Simulation summary

| formula | space group | case | method | surface energy σ [J m⁻²] |
|---|---|---|---|---|
| La₃Ni₂Ge₄ (lanthanum nickel germanide) | C2/m | (010) surface plane, top layer La₃Ni₂Ge₄, then La₃Ni₂Ge₄ | DFT (r2SCAN) | 1.29 |